Calculated properties

Within hybrid DFT (HSE06), oxygen interstitial (O_i) in a-In-Ga-Zn-O with In:Ga:Zn = 10:1:1 (at a site where it rests at charge 0 as a peroxide ion, with O bonded to In at 2.23 Å, In at 2.25 Å, and O bonded to Zn at 1.97 Å, In at 2.26 Å, In at 2.41 Å, Fermi level at the conduction band minimum, against ½O2) (remark: a learned potential made the glass; not checked against measurements, and a related check on crystals missed; one site in one model) is found to have a formation energy of the defect in the 0 charge state of 0.94 eV and a formation energy of the defect in the -2 charge state of 0.18 eV.

Hf(NEt2)4 adsorbed on α-cristobalite SiO2(101) with 4.9 single silanols per nm² (coverage 0.61 per nm², intact) was studied in ωB97M-V//r2SCAN+rVV10 (remark: the same calculation in r2SCAN+rVV10 missed its lab check; at best metastable, as a reacted form is lower in r2SCAN+rVV10), where its E_ads (negative for stable adsorption) equals -1.24 eV.

The etch reaction ZrO2(s) + 4 Hacac(g) → Zr(acac)4(g) + 2 H2O(g) of bulk ZrO2 (P21/c) was studied in ωB97M-V//r2SCAN+rVV10 (remark: only r2SCAN+rVV10 has a lab check's verdict), where its total reaction energy per atom removed equals -0.23 eV.

The (9 9 -2) surface of Mo (Im-3m) (unreconstructed, vicinal to (110)) was studied in DFT (PBEsol) (remark: not checked against measurements), where its E_surf equals 3.30 J m-2.

The reaction Ru(PhEt)(Et-chd) → Ru(PhEt)* + Et-chd (Ru(PhEt)(Et-chd) = (1-ethyl-1,4-cyclohexadiene)(ethylbenzene)ruthenium) on Si(100)-(2×1):H with one H per dimer atom (1.18 nm² periodic slab, gas held at 10 Pa) was studied in transition-state theory on HSE06-D3(BJ)//r2SCAN+rVV10 (remark: r2SCAN+rVV10 missed its lab check on sticking probabilities; a lower path may exist; from a constrained structure, not a true saddle; with estimated vibrations), where its Arrhenius parameter E_a for the rate constant from the adsorbed state at 250 °C equals 0.46 eV, its common logarithm of the forward reaction rate coefficient (per second, from the adsorbed state) at 250 °C equals 6.1 and its log10 of the reaction probability per surface collision at 250 °C equals -5.7.

Within harmonic transition-state theory on r2SCAN+rVV10//rev-vdW-DF2, the reaction SiH2N(CH3)2* → N(CH3)2* + SiH2* on Ni-terminated δ-Ni2Si(100) (axes b < a < c) (remark: the same calculation in rev-vdW-DF2 missed its lab check on barriers) is found to have a log10 k_f(200 °C) in s⁻¹ of -1.6, a log10 k_f(300 °C) in s⁻¹ of 0.9, a log10 k_f(400 °C) in s⁻¹ of 2.6 and a log10(k_rev/s⁻¹) at 300 °C, per site at unit coverages of 6.7.

the gas-phase reaction Ti(NMe2)3(NEt2) → Ti(NMe2)3 + NEt2 was studied in ωB97M-V//PBE0-D3(BJ) (remark: not checked against measurements; unsure, as CCSD(T) disagrees), where its BDE at 298 K equals 312.2 kJ mol⁻¹, its Gibbs free energy of reaction at 298 K and 1 bar equals 256 kJ mol⁻¹, its Gibbs free energy of reaction at 500 K and 1 bar equals 217 kJ mol⁻¹ and its Gibbs free energy of reaction at 700 K and 1 bar equals 177 kJ mol⁻¹.

Within B2GP-PLYP-D3(BJ)//ωB97X-D3(BJ), the gas-phase dissociative ionization e⁻ + Ru(chd)(CO) → Ru(chd)⁺ + CO + 2 e⁻ (chd: 1,3-cyclohexadiene) (remark: not checked against measurements) is found to have a thermodynamic threshold energy at 0 K of 8.73 eV.

Within r2SCAN+rVV10, the reaction O-H* + Hf(MeCp)2Me2 → O-Hf(MeCp)2Me* + CH4 (Hf(MeCp)2Me2 = dimethylbis(methylcyclopentadienyl)hafnium) on OH-terminated amorphous HfO2 (6.7 OH nm⁻²) (supercell area of 1.19 nm²) (remark: not checked against measurements; one patch of a glass that a learned potential made) is found to have an energy change of reaction from isolated reactants to adsorbed products of -2.70 eV, a reaction energy to the fully separated products, referenced to the separated reactants of -2.42 eV, a net reaction energy with reactants and products at infinite separation and the surface annealed of -2.57 eV and a desorption energy of the gaseous by-product of 0.27 eV.

the surface reaction Ta(CH3)2Cl_ads → Ta(CH3)Cl_ads + CH3_ads on TaSi2(10-12), Si termination was studied in rev-vdW-DF2 (remark: this method puts whole depositions too far uphill; the surface itself rearranges), where its Δ_rE for separately adsorbed species equals -0.63 eV.

Within ωB97M-V/SMD//B3LYP-D4, the transition state in the aqueous cleavage of the Ge-Si bond of GeH(SiH3)(OH)-SiH3 (a cluster model of SiGe) by water (3 further explicit waters, in pure water, direct path with no adduct; at this point: Ge-O forms, Ge-Si breaks and H transfer) is found to have a Ge–Si(leaving group) Wiberg bond index of 0.21, a partial charge on the central Ge from IAO population analysis of 0.92 e, an IAO atomic charge on the departing Si atom of -0.23 e and a Ge-O WBO (bond being formed) of 0.54.

Ru(0001) with adsorbed CCH2CH2CCCH2CHC was studied in rev-vdW-DF2 (remark: this method missed its lab check), where its formation energy relative to CH4(g) and H2(g) equals 6.12 eV.

Within RPBE ΔSCF on r2SCAN+rVV10 geometries, an O atom (in OH; bonded to H, and to Ti of the surface; donating an H bond to O) of reacted MeSO3H (split into CH3O2S (on Ti) and OH (on Ti)) on bare TiN(100) surface (θ = 0.86 nm⁻²) (remark: not checked against measurements; other products may be lower) is found to have a core-level O 1s binding-energy shift (relative to O bonded to H and S in gaseous MeSO3H, after adding the adsorbate-free surface's work function) of -6.70 eV.

Within scalar-relativistic CCSD(T), an isolated pair of neutral Mn and Rb atoms (lowest electronic state found, relative to the separate atoms) (remark: not checked against measurements; less sure, as one determinant describes the pair poorly) is found to have an energy relative to the separated atoms at R = 1.5 Å of 16.51 eV, an energy relative to the separated atoms at R = 1.6 Å of 11.84 eV, an energy relative to the separated atoms at R = 2 Å of 4.497 eV, an energy relative to the separated atoms at R = 2.2 Å of 2.830 eV and an energy relative to the separated atoms at R = 2.4 Å of 2.031 eV.

anatase TiO2 with 1 Y for Ti and 1 Ta for Ti in 8 formula units (lowest arrangement found, stress-free, space group P1) was studied in r2SCAN+rVV10 (remark: not checked against measurements), where its ECN of Y equals 5.8, its maximum Y displacement from the ideal position equals 0.07 angstrom, its avg. bond distance for Ta equals 1.972 angstrom, its shortest bond distance involving tantalum equals 1.921 angstrom, its ECN of Ta equals 5.9 and its maximum Ta displacement from the ideal position equals 0.14 angstrom.

wurtzite AlN alloyed with Sc at 33.3% of the cation sites ((0001) growth plane, +1% biaxial strain, disorder represented by a single quasi-random Al32Sc16N48 supercell) was studied in DFT (LDA) (remark: the same calculation in r2SCAN+rVV10 missed its lab check), where its squared thickness-mode coupling factor k_t² equals 34.1 %.